BiCrIrO6 (P42nm) was studied in r2SCAN+U, where its formation energy per atom equals -1.40 eV atom⁻¹. RbOH·3H2O (P21/c) was studied in r2SCAN + spin-orbit coupling, where its hole-band spin splitting equals 0.00 meV, its valence-band spin-splitting strength α_v equals 0.00 eV Å, its conduction-band spin splitting equals 0.00 meV and its conduction band spin splitting parameter α_c equals 0.00 eV Å.